DFT results

With r2SCAN, we obtain for Cu24CoSn4W3S32 [I-42m] a G of 27 GPa and a tensile modulus of 73 GPa.

With r2SCAN+rVV10, we obtain for HgZn2Te3 [Cc] a mean atomic volume of 30.2 A^3/atom.

With r2SCAN, we obtain for Fe13Ga3 [Pm-3m] a mean atomic volume of 12.0 A^3/atom.

Calculations on a neutral oxygen-site vacancy in BaPbTi2O6 [Amm2, orthorhombic] (O-rich chemical potentials) with r2SCAN yield a defect formation energy of 5.30 eV.